Simulation summary

1. VRuCoPt in Pmmm: GGA-PBEsol V/N 12.7 Å3/atom
2. NiTa in Cmcm: r²SCAN V/N 14.3 Å3/atom